Calculated properties

diamond cubic Si (Fd-3m), C on Si's site next to interstitial C, charge 0, spin 1, about D2d symmetry, nucleus: Si with 4 Si at 2.35 to 2.36 Å, 9.24 Å from the atom with the most spin, mean of 8 alike / r2SCAN on HSE06 geometries (remark: the isotropic part lacks core polarization) / isotropic ²⁹Si hyperfine coupling a -3.55 MHz / axial ²⁹Si hyperfine coupling b (A∥ = a + 2b) -0.12 MHz
alpha-quartz silicon(IV) oxide (P3$_{2}$21), nearest-neighbor Ge$_{Si}$–H$_{i}$ pair, charge 0, spin 1/2, about C1 symmetry, nucleus: Si with 4 O at 1.60 to 1.61 Å, 3.21 Å from the atom with the most spin / HSE (remark: this charge is never the stable one; the isotropic part lacks core polarization) / isotropic ²⁹Si hyperfine coupling a -14.6 MHz / axial ²⁹Si hyperfine coupling b (A∥ = a + 2b) -1.66 MHz
zinc blende SiGe (F$\bar{4}$3m), point defect Cu$_{Si}$, an ordered alloy, charge -2, spin 1/2, about Cs symmetry, nucleus: Si with 4 Ge at 2.41 Å, 2.41 Å from the atom with the most spin, mean of 2 alike / r2SCAN on HSE06 geometries (remark: the isotropic part lacks core polarization) / isotropic ²⁹Si hyperfine coupling a -16.5 MHz / axial ²⁹Si hyperfine coupling b (A∥ = a + 2b) -2.92 MHz
beta-trisilicon tetranitride, point defect C$_{i}$, charge +1, spin 1/2, about C1 symmetry, nucleus: Si with 4 N at 1.71 to 1.91 Å, 2.76 Å from the atom with the most spin / HSE (remark: the isotropic part lacks core polarization) / isotropic ²⁹Si hyperfine coupling a -55.9 MHz / axial ²⁹Si hyperfine coupling b (A∥ = a + 2b) -3.89 MHz
orthorhombic disilicon dinitride oxide (Si$_{2}$N$_{2}$O) (Cmc2$_{1}$), point defect Ti$_{Si}$, charge -2, spin 1, about C1 symmetry, nucleus: Si with 3 N at 1.64 to 1.75 Å and 1 O at 1.65 Å, 3.13 Å from the atom with the most spin / r2SCAN on HSE06 geometries (remark: this charge is never the stable one; the ground state is unsure; the isotropic part lacks core polarization) / isotropic ²⁹Si hyperfine coupling a -19.3 MHz / axial ²⁹Si hyperfine coupling b (A∥ = a + 2b) 0.55 MHz
corundum (aluminum(III) oxide), nearest-neighbor Si$_{Al}$–V$_{Al}$ pair, charge +1, spin 3/2, about C3 symmetry, nucleus: Si with 6 O at 1.77 to 1.87 Å, part of the defect, 3.8 Å from the atom with the most spin / DD-PBE0 on HSE06 geometries (remark: the ground state is unsure; the isotropic part lacks core polarization) / isotropic ²⁹Si hyperfine coupling a 0.48 MHz / axial ²⁹Si hyperfine coupling b (A∥ = a + 2b) -0.17 MHz
4H-carborundum, nearest-neighbor V$_{C}$–V$_{Si}$ pair, 4H polytype, charge +1, spin 3/2, on the hexagonal site of C and the hexagonal site of Si, about C3v symmetry, nucleus: Si with 4 C at 1.88 to 1.89 Å, 3.58 Å from the atom with the most spin, mean of 3 alike / PBEsol on HSE06 geometries (remark: a state with opposed spins is lower; not HSE06's ground state; not a gapped ground state in this method; the isotropic part lacks core polarization) / isotropic ²⁹Si hyperfine coupling a 0.58 MHz / axial ²⁹Si hyperfine coupling b (A∥ = a + 2b) -0.10 MHz